Calculated properties

compound, space group, theory, "absorption cross section per particle volume (C_abs/V) for a small sphere immersed in water, 400 to 700 nm [μm²/μm³]", "absorption cross section per particle volume (C_abs/V) for a small sphere immersed in water, 700 to 1350 nm [μm²/μm³]"
Th3AuC, No. 63, DFT (r2SCAN), 18, 4.0